We ran r2SCAN+rVV10 on a surface Al atom (bonded to 3 O, and to C of the adsorbate; 0.5 Å above the adsorbate-free surface's top heavy atom; one of 2 alike) beside reacted InMe3 (split into CH3In (on O) and 2 × CH3 (on Al)) on bare α-Al2O3(0001) (coverage 0.73 per nm²) (remark: other products may be lower) and found that its minimum Al–O bond length is 1.73 angstrom, its length of the longest aluminum–oxygen bond is 1.84 angstrom and its d(Al–C_ads) is 1.98 angstrom.